| formula | symmetry | case | method | remark | result |
|---|---|---|---|---|---|
| N on O's site near the interface of amorphous Al2O3 on amorphous In3GaZn2O8 | - | 6.9 Å into the amorphous In3GaZn2O8 from interface 1, at a site bonded to 1 Ga + 1 In + 2 Zn | HSE06 | one site in one model; the glass itself may hold the carrier; includes a wider rearrangement of the stack; not converged with the cell's size; this method missed its lab check | transition level above valence band of amorphous Al2O3 (+3/-1) 1.62 eV; transition level below conduction band of amorphous Al2O3 (+3/-1) 3.82 eV |
| TiTaN₂ | I4₁/amd | interstitial fluorine, most stable site, F next to 1 Ti and 2 Ta and 4 N, host N displaced off the lattice sites | r2SCAN | the real crystal is probably full of vacancies, unlike this ideal one; rough, from a coarse k-mesh | relaxation volume 15.3 Å³ |
| β-phase Si₃N₄(0001) with surface densities of 6.0 nm⁻² for fluorine and 6.0 nm⁻² for NH | - | etch step (*N)2SiF2 + Cl(g) → (*N)SiClF2 + *N• (Cl• breaking the Si-N back bond, from the Si side; once the site has reacted with 1 HF; the site also has a dative bond to *NH2), 1.50 nm² cell | RPBE//r2SCAN+rVV10 | r2SCAN+rVV10 missed its lab check on barriers; any barrier to the etchant's arrival is left out; semilocal DFT tends to lower or remove radicals' barriers; the gas has taken charge in one state, which semilocal DFT tends to put too low; the saddle covers only a later part of the step; the saddle may be that of another motion | activation barrier (from the adsorbed state) 0.13 eV; overall barrier (largest rise from any state to a later one) 0.13 eV |
| (110) superlattice composed of the perovskites BaTiO₃ and BaSnO₃ | - | 3 and 1 cation planes in turn, stress-free, space group Pmm2 | r2SCAN+rVV10 | not checked against measurements | mean bond length of Ba 2.850 Å; shortest bond of Ba 2.790 Å; effective coordination number of Ba 11.9; largest displacement of Ba from its ideal site 0.10 Å; mean bond length of Ti 1.955 Å; shortest bond of Ti 1.823 Å |
| amorphous Ga-Zn oxide (Ga:Zn = 2:1) | - | Ga atom (neighbours O at 1.80, 1.85, 1.88 and 1.93 Å; nearest metal Ga at 2.76 Å; 2.39 Å from the defect) at an O vacancy (charge +2; the missing O was bonded to 2 Ga and 1 Zn; nearest metals Ga at 2.0 Å, Ga at 2.4 Å, Zn at 2.9 Å, Ga at 3.0 Å and Zn at 3.7 Å) | r2SCAN | not checked against measurements; a learned potential made the glass; includes a lasting rearrangement of the glass; without the cell's charged background, about 0.2 eV higher per unit of positive charge; with the core hole its sign may differ | initial-state Ga 1s binding-energy shift (relative to its element's mean in the defect-free film) 0.66 eV; initial-state Ga 1s binding-energy shift (relative to the same atom without the defect) 0.63 eV |
| HfO2 | Pca21 | W on Hf's site, net spin 1 μB at charge -3 and 0 μB at charge -4 | r2SCAN | this method missed its lab check | transition level above valence band (-3/-4) 4.60 eV; transition level below conduction band (-3/-4) 0.33 eV |
| m-zirconium(IV) oxide | - | pair made of substitutional germanium on the zirconium site and substitutional scandium on the zirconium site, charge 0, spin 1/2, about C1 symmetry, nucleus: O with 3 Zr at 2.11 to 2.17 Å and 1 O at 2.16 Å, 2.16 Å from the atom with the most spin | DD-PBE0 on HSE06 geometries | a lower, rearranged state exists | isotropic ¹⁷O hyperfine coupling a -64.6 MHz; axial ¹⁷O hyperfine coupling b (A∥ = a + 2b) -69.4 MHz; quadrupole coupling eQVzz/h of ¹⁷O -5.91 MHz; net spin on the atom (in its Voronoi cell) 0.423 electrons |
| amorphous indium-gallium oxide (1:2 In:Ga) | - | In atom (with a share of the trapped electrons; neighbours O at 2.12, 2.18, 2.20 and 2.26 Å; nearest metal In at 2.92 Å; 3.71 Å from the defect) at interstitial H (charge -1; as a hydroxyl; nearest metals In at 2.5 Å, In at 2.5 Å, In at 2.5 Å, Ga at 2.9 Å and Ga at 3.1 Å) | HSE06 on r2SCAN geometries | such values missed their lab check, which had only other elements; a learned potential made the glass; metals trap two of the electrons, and in HSE06 such forms are almost never as stable as charge +1; includes a lasting rearrangement of the glass | quadrupole coupling C_Q of ¹¹⁵In -209 MHz; field-gradient asymmetry η 0.77 |
| OH-terminated amorphous SiO₂ (4.1 OH nm⁻²) | - | band of the Si-O stretch of OH bonded to Si (the higher in wavenumber of 2 such; one mode per cell) at the reacting site after the step O-H* + O-Hf(OH)3* → (O)2Hf(OH)2* + H2O (earlier: HfCl4 binds at O-H and loses Cl as HCl, then H2O replaces the grafted group's Cl with OH, releasing HCl (three times)), 1.5 nm² cell | PBEsol | not checked against measurements; one small patch, and a learned potential made the glass; the product may have lower forms | infrared intensity (per cell, field normal to the surface) 41 km/mol |
| amorphous oxide with a metal composition of In:Ga:Zn = 3:2:1 | - | O atom (bonded to 1 In, 1 Ga and 1 Zn; 2.33 Å from the defect) at interstitial H (charge +1; as a hydroxyl; nearest metals Zn at 2.3 Å, In at 2.4 Å, In at 2.6 Å, In at 2.7 Å and In at 3.5 Å) | LAK on r2SCAN geometries | such values missed their lab check; a learned potential made the glass | quadrupole coupling C_Q of ¹⁷O 4.48 MHz |
| amorphous In-Zn oxide (In:Zn = 1:2) | - | Zn atom (bonded to 3 O; to 4 O without the defect; 2.07 Å from the defect) at an O vacancy (charge +2; the missing O was bonded to 3 Zn; nearest metals Zn at 2.1 Å, Zn at 2.2 Å, Zn at 2.8 Å, Zn at 2.8 Å and Zn at 3.2 Å) | r2SCAN | such values missed their lab check; a learned potential made the glass | quadrupole coupling C_Q of ⁶⁷Zn 52.3 MHz; field-gradient asymmetry η 0.24 |
| clean Ag(111) surface | - | O atom (in ClMoO2; bonded to Mo, and to Ag of the surface) of the adsorbed product of the step MoO2Cl2 → MoO2Cl* + Cl*, coverage 0.87 per nm² | RPBE ΔSCF on r2SCAN+rVV10 geometries | its lab check passed, but had no case like this; the product may have lower forms | core-level O 1s binding energy (from the Fermi level, calibrated to one measured line) 530.01 eV |
| gaseous RhCp(PH3) | - | name: (cyclopentadienyl)(phosphine)rhodium | binary-encounter-Bethe (BEB) theory on G0W0 levels//ωB97X-D3(BJ) | not checked against measurements; a ground state's spin is unsure | total electron-impact ionization cross section at 8 eV 0.459 Å²; total electron-impact ionization cross section at 10 eV 1.91 Å²; total electron-impact ionization cross section at 12 eV 3.68 Å²; total electron-impact ionization cross section at 15 eV 6.88 Å²; total electron-impact ionization cross section at 20 eV 12.3 Å²; total electron-impact ionization cross section at 30 eV 19.6 Å² |
| 4H-carborundum | P6₃mc | pair made of substitutional aluminum on the silicon site and substitutional beryllium on the silicon site, in its lowest form at each charge | HSE06 | the spin is unsure; not checked against measurements | relaxation volume (charge -1, Fermi level at the valence band top) 3.3 Å³; relaxation volume (charge -1, Fermi level at the conduction band bottom) 2.9 Å³; slope of the formation energy with tensile biaxial strain in the (001) plane (charge -1, Fermi level at the valence band top) 3 meV/%; slope of the formation energy with tensile strain under uniaxial stress along [100] (charge -1, Fermi level at the valence band top, minimum over orientations) -17 meV/%; slope of the formation energy with tensile strain under uniaxial stress along [100] (charge -1, Fermi level at the valence band top, maximum over orientations) 38 meV/% |
| tin on the silicon site near the Si₄O₅N₂/silicon(001) interface | - | 1.2 Å into the amorphous Si4O5N2 from interface 2, at a site bonded to 1 N + 3 O, Fermi level at the VBM of Si, against grey Sn and Si | r2SCAN | one site in one model; includes a wider rearrangement of the stack; not checked against measurements | formation energy (charge 0) 3.33 eV; formation energy (charge -2) 6.47 eV |
| dipalladium silicide | P-62m | substitutional niobium on the palladium site, the lowest of the inequivalent sites | RPBE on r2SCAN geometries | not checked against measurements | solution energy (against bulk Nb and bulk Pd) 0.83 eV |